DFT results

Substitutional manganese on the ruthenium site in RuIr<sub>3</sub> (P6<sub>3</sub>/mmc, No. 194) (substitution level 1/6) was studied in DFT-r2SCAN, where its density of states within about 0.4 eV of the Fermi level equals 1.014 states/eV per atom, its spin polarisation near the Fermi level equals 2.08 %, its net spin moment of the cell equals 2.723 μB and its largest spin moment on one atom equals 3.680 μB.
Within SG4, a neutral silicon antisite on the nickel site in TiNiSi<sub>4</sub> (C2/m, No. 12) (36-atom host supercell) is found to have a density of states within about 0.4 eV of the Fermi level of 0.423 states/eV per atom.
Within EV93, substitutional platinum on the gold site (next to 9 Au, 1 La and 4 Zn) in LaAu<sub>7</sub>Zn<sub>5</sub> (C2, No. 5) (substitution level 1/14) is found to have a density of states within about 0.4 eV of the Fermi level of 0.347 states/eV per atom.
Substitutional silver on the nickel site in CrPt<sub>2</sub>Ni (I-4m2, No. 119) (substitution level 1/8) was studied in AM05, where its density of states within about 0.4 eV of the Fermi level equals 1.199 states/eV per atom, its net spin moment of the cell equals 0.003 μB and its largest spin moment on one atom equals 2.393 μB.
Substitutional gold on the vanadium site (12-fold site) in V<sub>5</sub>Se<sub>4</sub> (I4/m, No. 87) (substitution level 1/15) was studied in HSE12s, where its density of states within about 0.4 eV of the Fermi level equals 0.438 states/eV per atom.
Within DFT-HSE06, substitutional zinc on the copper site in Y<sub>2</sub>AuCuSi<sub>2</sub> (P-6m2, No. 187) (substitution level 1/4) is found to have a density of states within about 0.4 eV of the Fermi level of 0.360 states/eV per atom.
Within optB88-vdW, substitutional phosphorus on the carbon site (site 1 of 2) in Nb<sub>4</sub>AlC<sub>3</sub> MAX phase (16.7% P substitution) is found to have a density of states within about 0.4 eV of the Fermi level of 0.423 states/eV per atom.
A neutral barium interstitial in BaMoSbO<sub>6</sub> (P312, No. 149) (27-atom host supercell) was studied in HSE12, where its density of states within about 0.4 eV of the Fermi level equals 0.181 states/eV per atom.
Within DFT-PBEsol, a neutral vacancy on the cobalt sublattice (site 2 of 4) in TaNb<sub>2</sub>MoCo<sub>12</sub> (I4mm, No. 107) (32-atom host supercell) is found to have a density of states within about 0.4 eV of the Fermi level of 1.032 states/eV per atom.
A neutral magnesium antisite on the zinc site (site 2 of 4) in Mg<sub>3</sub>ScZn<sub>8</sub> (P3m1, No. 156) (36-atom host supercell) was studied in MS1, where its density of states within about 0.4 eV of the Fermi level equals 0.343 states/eV per atom.
Substitutional zinc on the nickel site (next to 4 B, 4 Fe and 7 Ni) in FeNi<sub>3</sub>B<sub>2</sub> (C2, No. 5) (5.56% Zn substitution) was studied in HSE12, where its density of states within about 0.4 eV of the Fermi level equals 0.204 states/eV per atom, its spin polarisation near the Fermi level equals -10.40 %, its net spin moment of the cell equals 18.88 μB and its largest spin moment on one atom equals 3.053 μB.
Within SOGGA, a neutral zinc antisite on the rhodium site in TaRhCoZn (I-4m2, No. 119) (32-atom host supercell) is found to have a density of states within about 0.4 eV of the Fermi level of 0.488 states/eV per atom.
Substitutional tin on the indium site (5-fold site) in In<sub>3</sub>GeO<sub>6</sub> (Cmc2<sub>1</sub>, No. 36) (substitution level 1/12) was studied in DFT-PBEsol, where its density of states within about 0.4 eV of the Fermi level equals 0.089 states/eV per atom.
A neutral Nb-on-Mo antisite in Nb4MoCN4 (P3m1) (40-atom cell) was studied in DFT-r2SCAN, where its density of states within about 0.4 eV of the Fermi level equals 0.189 states/eV per atom.
In substituting for Mo (site 2 of 2) in VMo2TaS8 (Pmm2) (1 in 4) was studied in DFT-HSE06, where its density of states within about 0.4 eV of the Fermi level equals 0.249 states/eV per atom.
Substitutional silicon on the germanium site in Sc<sub>3</sub>NiGa<sub>3</sub>Ge<sub>2</sub> (P31m, No. 157) (substitution level 1/6) was studied in DFT-r2SCAN, where its density of states within about 0.4 eV of the Fermi level equals 0.454 states/eV per atom.
Within DFT-HSE06, Zr6BiSb (Pm-3) (remark: doubtful: the cell's symmetry or starting geometry may have kept it from a lower structure) is found to have a density of states within about 0.4 eV of the Fermi level of 1.071 states/eV per atom.
Substitutional selenium on the chlorine site (site 1 of 3) in Zr<sub>2</sub>BrCl<sub>5</sub> (Amm2, No. 38) (substitution level 1/20) was studied in rev-vdW-DF2, where its density of states within about 0.4 eV of the Fermi level equals 0.305 states/eV per atom.
Within DFT-HSE06, substitutional strontium on the potassium site (6-fold site) in K<sub>4</sub>PtP<sub>2</sub> (R-3m, No. 166) (substitution level 1/16) (remark: doubtful: a missing or small moment may come from starting with too little spin, or none) is found to have a density of states within about 0.4 eV of the Fermi level of 0.559 states/eV per atom.
Y<sub>2</sub>Pt<sub>3</sub>NiGe<sub>4</sub> (C222, No. 21) was studied in DFT-HSE06 (remark: doubtful: it relaxed to a cell whose proportions differ from the given one's by over 8%), where its density of states within about 0.4 eV of the Fermi level equals 0.387 states/eV per atom.
A neutral vacancy on the platinum sublattice (next to 3 Ag and 9 Pt) in Pt<sub>3</sub>Ag (P-6m2, No. 187) (36-atom host supercell) was studied in DFT-PBEsol, where its density of states within about 0.4 eV of the Fermi level equals 1.129 states/eV per atom.
Within WC, a neutral palladium antisite on the silver site (site 3 of 3) in Pd<sub>3</sub>Ag<sub>5</sub> (Cmmm, No. 65) (32-atom host supercell) is found to have a density of states within about 0.4 eV of the Fermi level of 0.511 states/eV per atom.
Within HISS, a neutral Zn-on-Ag antisite in Au4AgZn2Al (R-3m) (32-atom cell) is found to have a density of states within about 0.4 eV of the Fermi level of 0.211 states/eV per atom.
Substitutional gallium on the zinc site in Ba<sub>4</sub>ZnIn<sub>2</sub> (I4/mmm, No. 139) (substitution level 1/4) was studied in DFT-r2SCAN, where its density of states within about 0.4 eV of the Fermi level equals 0.872 states/eV per atom.